DFT results

1. Ta5Ga3 (space group I4/mcm): DFT (PBEsol) magnetization M 0.00 μB/atom
2. Cd2SbI (space group I-42d): hybrid DFT (HSE06) calculated band gap 1.44 eV
3. PaZnGe2 (space group P4/mmm): DFT (r2SCAN) average energy of a set of vacancies 1.31 eV
4. (001) La5PdSe4 surface (space group I4/mmm): the study of adsorption in BEEF-vdW (on RPBE's structures) standard deviation of the oxygen adsorption energy over the BEEF-vdW ensemble 0.41 eV, BEEF-vdW ensemble spread in ΔE_ads(CO) 0.17 eV, σ_BEEF-vdW(ΔE_ads(O) − ΔE_ads(CO)) 0.30 eV
5. Ba2ZnSe3 (space group Pnma), (001) surface: r2SCAN+rVV10 surface energy 0.56 J/m^2
6. BaGaN (space group Cmcm): hybrid DFT (HSE06) magnetization M 0.00 μB/atom
7. Ba2VS4 (space group Pnma): DFT (r2SCAN) atomic volume 27.1 Å³ per atom
8. (111) HfTa3N6 surface (space group Ia-3), slab: large: RPBE RPBE adsorption energy of H -0.301 eV
9. CrFe3As4 (space group Pm): DFT (r2SCAN) modulus of elasticity in shear 65 GPa, modulus of elasticity in tension 151 GPa
10. (100) ScHf3N4 surface (space group Cmmm): DFT (r2SCAN) surface energy 1.63 J/m^2
11. (021) ThSn2 surface (space group Cmcm): DFT (r2SCAN) surface energy 0.88 J/m^2
12. DyIr6B4 (space group P6/mmm): DFT (r2SCAN) modulus of elasticity in shear 132 GPa, modulus of elasticity in tension 337 GPa